DFT results

At the ωB97X-D3(BJ) level, the precursor complex in the gas-phase ligand metathesis of CuCl with GeH4 giving CuH and GeH3Cl (singlet state) shows a S_rel (298 K, 1 bar, separated reactants as zero) of -106.3 J/(mol K), a length of the additional Cu-Ge bond between the two reactants of 2.50 Å, a Cu-Ge Mayer bond order (extra bond between the reactants) of 0.42 and a total Hirshfeld charge of the reactant 1 fragment of -0.13 e.
At the ωB97X-D3(BJ) level, the reactant complex of the gas-phase ligand exchange Cu(P(CH3)3)(acac) + Zn(C2H5)2 → Cu(P(CH3)3)(C2H5) + Zn(C2H5)(acac) (singlet; acac: acetylacetonate) shows a S_rel (298 K, 1 bar, separated reactants as zero) of -210.9 J/(mol K) and a total Hirshfeld charge of the reactant 1 fragment of 0.21 e.
According to ωB97X-D3(BJ), the product complex (PC) for the abstraction Nb(CH3O)5(g) + O(g) → Nb(CH3O)4(HCHO)(g) + OH(g) (triplet state) has a S_rel (298 K, 1 bar, separated reactants as zero) of -123.6 J/(mol K), a length of the additional Nb-O bond between the two reactants of 1.93 Å, a Nb-O Mayer bond order (extra bond between the reactants) of 1.04, a total Hirshfeld charge of the reactant 1 fragment of 0.39 e and a total spin population on the atoms of the first reactant of 1.99.
At the ωB97X-D3(BJ) level, the product complex of the gas-phase protolysis NiCp(NO) + HCl → NiCl(NO) + CpH (singlet state) (remark: spin-contaminated) shows a S_rel (298 K, 1 bar, separated reactants as zero) of -100.1 J/(mol K), a total Hirshfeld charge of the reactant 1 fragment of 0.29 e and an absolute net spin population of the first-reactant fragment of 0.05.
According to ωB97X-D3(BJ), the precursor complex in the gas-phase ligand metathesis of WH2Br3 with AlH3 giving WH3Br2 and AlH2Br (in the doublet electronic state) has a S_rel (298 K, 1 bar, separated reactants as zero) of -163.7 J/(mol K), a length of the additional W-Al bond between the two reactants of 2.67 Å, a W-Al Mayer bond order (extra bond between the reactants) of 0.52, a length of the additional H-Al bond between the two reactants of 1.78 Å, a H-Al Mayer bond order (extra bond between the reactants) of 0.36 and a total Hirshfeld charge of the reactant 1 fragment of -0.02 e.
According to ωB97X-D3(BJ), the product complex of the gas-phase ligand exchange MoF5 + TiCl4 → MoClF4 + TiCl3F (doublet) has a S_rel (298 K, 1 bar, separated reactants as zero) of -170.6 J/(mol K), a total Hirshfeld charge of the reactant 1 fragment of -0.03 e and a total spin population on the atoms of the first reactant of 0.97.
According to ωB97X-D3(BJ), the entrance-channel complex of the protolysis Al(CH3)3(g) + CH3C(O)OH(g) → Al(CH3C(O)O)(CH3)2(g) + CH4(g) (singlet state) has a S_rel (298 K, 1 bar, separated reactants as zero) of -166.4 J/(mol K) and a total Hirshfeld charge of the reactant 1 fragment of -0.24 e.
At the ωB97X-D3(BJ) level, the post-reaction complex of the gas-phase protolysis Pt(CH2CHCH2)2 + HI → Pt(CH2CHCH2)I + CH3CHCH2 (singlet state) shows a S_rel (298 K, 1 bar, separated reactants as zero) of -127.9 J/(mol K) and a total Hirshfeld charge of the reactant 1 fragment of 0.27 e.
According to ωB97X-D3(BJ), the precursor complex in the gas-phase ligand metathesis of Ti(CH3)Cl3 with AlH(CH3)2 giving TiH(CH3)Cl2 and Al(CH3)2Cl (singlet state) has a S_rel (298 K, 1 bar, separated reactants as zero) of -178.3 J/(mol K), a length of the additional Ti-Al bond between the two reactants of 2.81 Å, a Ti-Al Mayer bond order (extra bond between the reactants) of 0.29, a length of the additional C-Al bond between the two reactants of 2.18 Å, a C-Al Mayer bond order (extra bond between the reactants) of 0.45 and a length of the additional H-Al bond between the two reactants of 2.00 Å.
At the ωB97X-D3(BJ) level, the reactant complex of the gas-phase protolysis Ti(CH3O)3F + CH3OH → Ti(CH3O)4 + HF (singlet) shows a S_rel (298 K, 1 bar, separated reactants as zero) of -160.5 J/(mol K) and a total Hirshfeld charge of the reactant 1 fragment of -0.17 e.
At the ωB97X-D3(BJ) level, the product complex of the gas-phase protolysis Hf(N(CH3)2)4 + (CH3)3CNH2 → Hf((CH3)3CNH)(N(CH3)2)3 + HN(CH3)2 (singlet state) shows a S_rel (298 K, 1 bar, separated reactants as zero) of -201.6 J/(mol K) and a total Hirshfeld charge of the reactant 1 fragment of 0.09 e.
At the ωB97X-D3(BJ) level, the product complex of the gas-phase protolysis Ir(cod)Cp + N2H4 → Ir(NH2NH)(cod) + CpH (singlet; cod: 1,5-cyclooctadiene) shows a S_rel (298 K, 1 bar, separated reactants as zero) of -197.2 J/(mol K) and a total Hirshfeld charge of the reactant 1 fragment of -0.06 e.